Simulation summary

Within r2SCAN+D3(BJ)-ATM, C2ZnN2Se2 (P21/c) is found to have a conduction-band effective mass of 1.10 m_e.